formula & symmetry & case & theory & remark & result \\
\hline
diamond cubic Si & - & pair made of a Cu interstitial and a substitutional B dopant, charge 0, atom: Cu with 1 B at 2.10 Å and 9 Si at 2.47 to 2.90 Å, part of the defect & PBEsol ΔSCF on r2SCAN geometries & such values missed their lab check, which had only other elements; one k-point can split like atoms by about 0.3 eV & core-level Cu 2p binding-energy shift (relative to interstitial Cu at charge +1) -0.29 eV \\
Cu2O & Pn-3m & interstitial H next to interstitial H, charge 0, atom: Cu with 2 O at 1.84 to 1.85 Å, 3.2 Å from the defect & HSE06 ΔSCF on r2SCAN geometries & such values missed their lab check, which had only other elements & core-level Cu 2p binding-energy shift (relative to the perfect crystal) -0.12 eV \\